Simulation summary

Ga2O3 [C2/m], temperature: 300
functional: Boltzmann equation in PET-MAD, on a structure that the potential relaxed and DFT didn't
mean LTC at 300 K (phonon Boltzmann equation, machine-learned force field): 15.96 W/m-K
largest eigenvalue of the κl tensor at 300 K (MLIP + BTE): 20.54 W/m-K
lattice thermal conductivity along the least conductive direction at 300 K (BTE, machine-learned potential): 10.98 W/m-K
lattice thermal conductivity anisotropy ratio κ_max/κ_min at 300 K (BTE, machine-learned potential): 1.87
mean phonon thermal conductivity κph at 300 K for isotopically pure material (Boltzmann transport, machine-learned force field): 16.12 W/m-K
average phonon broadening relative to mode frequency at 300 K from the BTE with a machine-learning force field: 1.44 %
experiment: Ga2O3 (β, C2/m): thermal conductivity = 21 W/(m K)

GeSi7O16 [P3121]
functional: Boltzmann equation in r²SCAN
average relative linewidth ⟨Γ/ω⟩ at 300 K from the r2SCAN phonon Boltzmann equation: 1.80 %

Cd3TeSe2 [Fdd2]
functional: r²SCAN+rVV10
maximum directional lattice thermal conductivity at 300 K from the Boltzmann transport equation with r2SCAN: 2.89 W/m-K

1T-Li2NiO2, temperature: 300, grain: 50, mass of: Li, mass: 59.0
functional: Boltzmann equation in r²SCAN+U, with Li's mass set to 59
remark: without scattering by spins
directionally averaged κL at 300 K from the r2SCAN+U phonon BTE with one element's mass altered: 10.63 W/m-K
largest principal value of the r2SCAN+U BTE lattice thermal conductivity tensor at 300 K after mass substitution on one element: 10.97 W/m-K
lowest directional κL at 300 K (r2SCAN+U, phonon BTE, one element's mass altered): 9.96 W/m-K
r²SCAN+U Boltzmann-transport phonon thermal conductivity anisotropy factor (maximum/minimum) at 300 K with one element's atomic mass altered: 1.10
directionally averaged lattice thermal conductivity of the isotopically pure crystal at 300 K from the Boltzmann transport equation using r²SCAN+U, with an altered atomic mass for one element: 11.55 W/m-K
a-axis lattice thermal conductivity at 300 K (BTE, r2SCAN+U, atomic mass of one element modified): 10.97 W/m-K

YCu4Si2(110) surface [P42/mnm]
functional: r2SCAN
γ_surf: 1.60 J m⁻²

cubic CdTe, temperature: 300
functional: Boltzmann equation in the hybrid HSE06
HSE06 lattice thermal conductivity κ_lat at 300 K, averaged over x, y and z: 6.8 W/m-K
LTC in the most thermally resistive direction at 300 K from the phonon Boltzmann equation at the HSE06 level: 6.81 W/m-K
κph anisotropy ratio (max/min, 300 K, HSE06-BTE): 1.00
average phonon linewidth-to-frequency ratio at 300 K from the Boltzmann transport equation with HSE06: 2.20 %
κC/(κP + κC) at 300 K (phonon BTE, HSE06): 1.39 %
experiment: thermal conductivity = 5.85 W/(m K) (sphalerite, 300 K)

MgAs2O6 [P-31m]
functional: r²SCAN, averaged at 300 K, over all directions
avg. mh*: 3.76 m₀

spinel MgAl2S4
functional: r2SCAN
density ρ: 2.60 g/cm3
E_compound − E_competing phases: 19 meV/atom
cohesive energy of the solid: 4.34 eV atom⁻¹

O3-NaCrO2 [R-3m]
functional: r²SCAN+U with the gap of HSE06, with independent particles
extinction coefficient k of the film at 248 nm: 0.02
thin-film refractive index (n) at λ = 248 nm: 2.37

Li2SiS3(100) surface [Cmc21]
functional: r²SCAN+rVV10
γ_surf: 0.38 J m⁻²

AgCuZnSiTe4 [I-4]
functional: HSE06
calculated minimum direct band gap: 0.95 eV
bandgap calculated with spin–orbit coupling (SOC): 0.72 eV

La4HgTe3 [Pm-3m]
functional: r²SCAN+rVV10
density ρ: 7.03 g/cm3
E_compound − E_competing phases: 2 meV/atom
cohesive energy of the solid: 4.65 eV atom⁻¹
density of states at the Fermi energy: 0.65 per eV per atom